Simulation summary

According to HSE06 hybrid DFT, the (010) surface of Cs2GeSeTe in P21/m (4.4 Å film) has an E_vac − E_VBM of 3.21 eV.
According to r²SCAN+D3(BJ), a gallium substitutional on mercury in HgWO4 (mercury tungstate) in C2/c (1 in every 4 substituted) has a substitution energy E_sub of -1.34 eV.
According to r2SCAN meta-GGA, a nitrogen substitutional on oxygen (2-fold site) in Al2Ge2O8Sr in P-3 (1 in every 24 substituted) has an a of 5.312 Å, a lattice constant c of 7.802 Å, a mean distance between the dopant and its 2 nearest neighbours of 1.774 Å and a relative change in volume per atom of 0.387 %.
According to HISS, BaFe2Si2 in I4/mmm has a calculated VBM–CBM gap of 0.00 eV.
At the DFT (PBEsol) level, the (110) facet of intermetallic HfTiMoNi in P4mm (film thickness 4.5 Å) shows a WF of 4.27 eV.
At the HSE06 hybrid DFT level, a (001) film of Hf2Ta3 (about 9 Å thick ({433} on the underlying cubic axes), with Zr for the outermost Hf) shows a calculated VBM–CBM gap of 0.00 eV.
At the r²SCAN-L level, Ca2MgCu4Si3 in P-4m2 shows a D(E) averaged from about 0.4 eV below to about 0.4 eV above EF of 0.390 states/eV per atom.
At the PET-OMat-S (machine-learned potential) level, the lithium calcium silver phosphide Li2CaAg2P2 in R-3m shows an average volume per atom of 17.7 Å3/atom.
At the r²SCAN+D3(BJ)-ATM level, the hafnium zirconium oxide Hf3Zr5O4 in Imm2 shows a calculated VBM–CBM gap of 0.00 eV.
According to rVV10, a sheet of Y2CBr2 in R-3m (3 layers) has an E_vac − E_VBM of 5.75 eV.
At the DFT-LDA level, Sc substituting for Hf in a sheet of HfSn2Se6 (1 in 4) shows a WF of 6.48 eV.
According to DFT (PBEsol), intermetallic Zr3NbCu2 in P4/mmm has a D(E) averaged from about 0.4 eV below to about 0.4 eV above EF of 1.124 states/eV per atom.
At the Stillinger-Weber (force field) level, the cadmium mercury zinc sulfide CdHg2Zn2S5 in R3m shows a softest optical mode frequency at q = 0 (negative if unstable) of 38.78 1/cm.
According to PET-MAD-S 1.6 (machine-learned potential), a selenium substitutional on tellurium in TeO2 (tellurium dioxide) in C2/c (1 in every 8 substituted) (remark: doubtful: it includes the strain energy of another functional's geometry) has a substitution energy E_sub of 1.19 eV.
At the PET-OMat-S (machine-learned potential) level, a selenium substitutional on phosphorus (site 1 of 2) in AlAs2B3P2 in P3m1 (1 in every 8 substituted) shows a substitution energy E_sub of 1.72 eV.
According to r2SCAN meta-GGA, a neutral niobium-site vacancy (site 2 of 3) in tantalum niobium vanadium carbide TaNb3V2C3 in P3m1 (supercell size: 36 atoms) has a mean radial shift ⟨Δr⟩ of the defect's first neighbours (negative if inward) of 0.050 Å and a maximum host-atom displacement Δr_max of 0.080 Å.
At the HSE06 hybrid DFT level, Mg substituting for Sb in Cu3SbSe4 in I-42m (1 in 4) shows a substitution energy E_sub of -0.34 eV.
At the DFT-LDA level, a silicon substitutional on aluminum (site 2 of 5) in gallium aluminum arsenide Ga3Al5As8 in Pm (1 in every 10 substituted) (remark: doubtful: it includes the strain energy of another functional's geometry) shows a substitution energy E_sub of 1.83 eV.
According to DFT-LDA, F2MgMn2O8P2 in P1 has a highest spin moment of any atom of 3.878 μ_B.
According to HSE12, the (11-20) surface of AlP3 in R-3m (10.6 Å film) (remark: doubtful: it includes the strain energy of another functional's geometry) has a surface energy of 0.73 J/m².
At the r²SCAN+rVV10 level, the (110) facet of francium iron fluoride Fr3FeF6 in Fm-3m (film thickness 6.8 Å) shows an E_vac − E_VBM of 5.46 eV.
According to r2SCAN meta-GGA, a zinc substitutional on indium (site 2 of 3) in indium gallium nitride InGaN2 in Amm2 (1 in every 8 substituted) has an a of 3.310 Å, a b of 13.38 Å, a lattice constant c of 9.476 Å, a mean distance between the dopant and its 4 nearest neighbours of 2.029 Å and a relative change in volume per atom of -1.627 %.
At the r²SCAN+D3(BJ)-ATM level, Na2O4RbSb in I-42m shows an average electron effective mass of 0.46 m_0.
According to DFT (PBEsol), a neutral phosphorus-on-gallium antisite defect (next to 3 As and 1 P) in AsGa3PSb in P3m1 (supercell size: 36 atoms) (remark: doubtful) has a total magnetic moment per cell of 0.248 μ_B and a highest spin moment of any atom of 0.031 μ_B.
According to DFT-LDA, Pb substituting for Mg in Ba4Mg3 in Cmmm (1 in 12) has a D(E) averaged from about 0.4 eV below to about 0.4 eV above EF of 1.154 states/eV per atom.
According to r2SCAN meta-GGA, a ruthenium substitutional on hafnium in Hf2Si (dihafnium silicide) in I4/mcm (1 in every 16 substituted) has an a of 6.468 Å, a lattice constant c of 5.193 Å, a mean distance between the dopant and its 15 nearest neighbours of 3.116 Å and a relative change in volume per atom of -2.307 %.
According to HSE06 hybrid DFT, intermetallic Sr2Al3 in Cmcm has a D(E) averaged from about 0.4 eV below to about 0.4 eV above EF of 0.485 states/eV per atom.
According to DFT (PBEsol), GaInLiNaS4 in C2 has an a of 8.434 Å, a b of 10.47 Å, a lattice constant c of 5.964 Å, a crystal density of 3.055 g cm⁻³, a mean NN distance of 2.397 Å and a mean interatomic distance between sodium and its 4 nearest neighbouring atoms of 2.674 Å.
According to HSE06 hybrid DFT, a neutral indium-on-aluminum antisite defect (site 2 of 4) in indium aluminum phosphide InAl3P4 in P-4m2 (supercell size: 32 atoms) has a mean radial shift ⟨Δr⟩ of the defect's first neighbours (negative if inward) of 0.139 Å and a maximum host-atom displacement Δr_max of 0.142 Å.
According to r²SCAN+SOC, a potassium substitutional on lanthanum (next to 8 Ge and 4 Pt) in lanthanum platinum germanide La2PtGe3 in Pmm2 (1 in every 8 substituted) (remark: doubtful: it includes the strain energy of another functional's geometry) has a substitution energy E_sub of 2.54 eV.
At the DFT (PBEsol) level, intermetallic Fe2Pd3Au in P4/mmm shows a magnetic moment of 1.14 μB per atom.
According to HSE06 hybrid DFT, a bromine substitutional on tellurium (next to 3 K, 1 Sc and 2 Y) in potassium yttrium scandium telluride K2YScTe4 in P2/m (1 in every 16 substituted) has a calculated widest gap in the density of states around EF of 1.824 eV and a calculated energy separation between the highest filled and lowest empty states of 0.000 eV.